Simulation summary

hexagonal Cu3Co2ScO6 [P63/mcm]; r2SCAN+U; density: 5.81 g/cm³; energy above competing phases: 41 meV/atom
orthorhombic Th3Os [Cmcm]; DFT-r2SCAN; density: 13.04 g/cm³; energy above competing phases: 43 meV/atom; cohesive energy: 6.70 eV/atom; states at Fermi level: 1.08 per eV per atom
rhombohedral Ga5Al7O16 [R3m]; DFT-r2SCAN; density: 4.35 g/cm³; cohesive energy: 5.74 eV/atom
hexagonal TiW3O8 [P63mc]; r2SCAN+U; density: 8.73 g/cm³; energy above competing phases: 149 meV/atom
orthorhombic Cs2Li3VO4 [Ibam]; r2SCAN+U; density: 4.39 g/cm³; energy above competing phases: 81 meV/atom
orthorhombic CuPtO2 [Pmna]; r2SCAN+U; density: 10.21 g/cm³; energy above competing phases: -43 meV/atom
orthorhombic MgHg2Se3 [Cmc21]; r2SCAN+rVV10; density: 6.56 g/cm³; energy above competing phases: 36 meV/atom; cohesive energy: 2.51 eV/atom
orthorhombic LuB3O6 [Ibam]; DFT-r2SCAN; density: 5.29 g/cm³; energy above competing phases: 23 meV/atom; cohesive energy: 6.89 eV/atom
monoclinic AgCdBS3 [Cc]; r2SCAN+rVV10; density: 4.66 g/cm³; energy above competing phases: 38 meV/atom; cohesive energy: 3.79 eV/atom
K3SrSi8 [P6/mmm]; DFT-r2SCAN; density: 2.46 g/cm³; energy above competing phases: 136 meV/atom; cohesive energy: 3.52 eV/atom; states at Fermi level: 0.43 per eV per atom
Al5GeO2N5 [P63mc]; DFT-r2SCAN; density: 3.91 g/cm³; cohesive energy: 5.64 eV/atom
B2F4 [P21/c]; rev-vdW-DF2; density: 1.98 g/cm³; energy above competing phases: 122 meV/atom; vs experiment: density 1.92 g/cm³ (monoclinic, calculated from crystal structure)
orthorhombic Ba3Mn7O10 [Cmcm]; r2SCAN+U; density: 5.65 g/cm³; energy above competing phases: 4 meV/atom
hexagonal CsAgTe [P63/mmc]; r2SCAN+rVV10; density: 5.55 g/cm³; energy above competing phases: -31 meV/atom; cohesive energy: 2.91 eV/atom
orthorhombic Gd2YH3O3 [Imm2]; DFT-r2SCAN; density: 6.62 g/cm³; energy above competing phases: 1 meV/atom; cohesive energy: 5.52 eV/atom
tetragonal Ge4SiO4Te2Se4 [I-4]; DFT-r2SCAN; density: 3.58 g/cm³; energy above competing phases: 62 meV/atom; cohesive energy: 4.12 eV/atom
TlNbI3Br2Cl [P1]; r2SCAN+rVV10; density: 4.99 g/cm³; energy above competing phases: 30 meV/atom; cohesive energy: 3.07 eV/atom
monoclinic Li5V3O8 [C2/m]; r2SCAN+U; density: 3.84 g/cm³; energy above competing phases: 34 meV/atom
Ca2Ge3O8 [C2/m]; DFT-r2SCAN; density: 4.68 g/cm³; energy above competing phases: 18 meV/atom; cohesive energy: 5.33 eV/atom
rhombohedral MgFeSi(PO4)3 [R3c]; r2SCAN+U; density: 3.24 g/cm³; energy above competing phases: 69 meV/atom
orthorhombic KBe4AlAsP3 [Imm2]; r2SCAN+rVV10; density: 2.65 g/cm³; energy above competing phases: 63 meV/atom; cohesive energy: 3.83 eV/atom
orthorhombic SrCaZnP2 [Cmc21]; DFT-r2SCAN; density: 3.46 g/cm³; energy above competing phases: 61 meV/atom; cohesive energy: 3.53 eV/atom
cubic LiErHg2 [Fm-3m]; DFT-r2SCAN; density: 11.23 g/cm³; energy above competing phases: -18 meV/atom; states at Fermi level: 0.53 per eV per atom
orthorhombic PtIr2TeSe5 [Pnma]; DFT-r2SCAN; density: 9.21 g/cm³; energy above competing phases: 25 meV/atom; cohesive energy: 4.27 eV/atom